Simulation summary

Compound & Symmetry & Functional & Remark & Formation energy [eV per atom] \\
\hline
Cu2CdGeS2Se2 & Fmm2 & LAK & doubtful: it includes the strain energy of another functional's geometry & -0.5 \\
orthorhombic CNVW & Pmn21, No. 31 & LAK & doubtful: it includes the strain energy of another functional's geometry & -0.6 \\
tetragonal CaCdTe2 & P4/mmm, No. 123 & HSE & - & -1.1 \\
YPdRhGe2 & I-4m2 & PET-OMat-S (machine-learned potential) & - & -0.8 \\
monoclinic CdCu2SSiTe3 & Cm, No. 8 & GGA-PBEsol & - & -0.2 \\
orthorhombic BaSc2Zn2 & Cmmm, No. 65 & HSE & - & -0.1 \\
Ca2GaSbO6 & C2/m & HSE & - & -2.3 \\
orthorhombic AgAsCs2 & Cmcm, No. 63 & r²SCAN & - & -0.5 \\
orthorhombic Pd2PtZr & Cmcm, No. 63 & rSCAN & doubtful: it includes the strain energy of another functional's geometry & -0.9 \\
rhombohedral Ca4MgSe5 & R-3m, No. 166 & r²SCAN & - & -2.1 \\
NbSe2H & R3m & HSE06+D3(BJ) & - & -0.9 \\
trigonal Hf2Se2TaTe4 & P3m1, No. 156 & rVV10 & - & -0.7 \\